In3VO6 (space group Ia-3) (gap: own, wavelength: 589, thickness: 30) was studied in r²SCAN+U with independent particles and r²SCAN+U's gap, where its spread of the onset of absorption between polarisations equals 0.00 eV, its absorption coefficient at 589 nm equals 0.36 per μm, its limiting solar efficiency of a film 30 nm thick equals 0.99 % and its electronic permittivity by independent particles equals 4.55. defect chalcopyrite cadmium gallium telluride (temperature: 300) was studied in Boltzmann equation in the hybrid HSE06, where its mean lattice thermal conductivity at 300 K by the Boltzmann equation in HSE06 equals 3.59 W/(m K), its lattice thermal conductivity in its worst direction at 300 K by the Boltzmann equation in HSE06 equals 3.33 W/(m K), its ratio of the best direction's lattice thermal conductivity to the worst's at 300 K by the Boltzmann equation in HSE06 equals 1.23, its mean width of the phonons, as a share of their frequency, at 300 K by the Boltzmann equation in HSE06 equals 0.99 % and its share of the lattice thermal conductivity that is tunnelling between modes at 300 K by the Boltzmann equation in HSE06 equals 1.07 %. Within Boltzmann equation in r²SCAN, Hg2SiS4 (space group I-42m) is found to have a share of the lattice thermal conductivity that is tunnelling between modes at 300 K by the Boltzmann equation in r2SCAN of 20.62 %, a ratio of the best direction's lattice thermal conductivity to the worst's at 300 K by the Boltzmann equation in r2SCAN of 1.05, a lattice thermal conductivity in its worst direction at 300 K by the Boltzmann equation in r2SCAN of 0.52 W/(m K), a mean width of the phonons, as a share of their frequency, at 300 K by the Boltzmann equation in r2SCAN of 6.02 % and a mean lattice thermal conductivity in r2SCAN at 300 K of 0.538 W/(m K). Fe5Sn7 (space group I4mm) was studied in r²SCAN, where its volume equals 20 Å³/atom. Within r²SCAN, Zr4Rh2N (space group Fd-3m) is found to have a net magnetic moment of 0.0 μB/atom. Cu2MgSiTeS3 (space group Cm) was studied in Boltzmann equation in r²SCAN, where its share of the lattice thermal conductivity that is tunnelling between modes at 300 K by the Boltzmann equation in r2SCAN equals 3.13 %, its ratio of the best direction's lattice thermal conductivity to the worst's at 300 K by the Boltzmann equation in r2SCAN equals 1.21, its lattice thermal conductivity in its worst direction at 300 K by the Boltzmann equation in r2SCAN equals 3.94 W/(m K), its mean width of the phonons, as a share of their frequency, in r2SCAN at 300 K equals 3.2 % and its mean lattice thermal conductivity at 300 K by the Boltzmann equation in r2SCAN equals 4.46 W/(m K). Ca2CuBe2P3 (space group P6_3/mmc) was studied in r²SCAN+rVV10, where its net magnetic moment equals 0.0 μB/atom. orthoenstatite-type magnesium metagermanate(001) was studied in r²SCAN, where its surface energy equals 1.1 J/m2.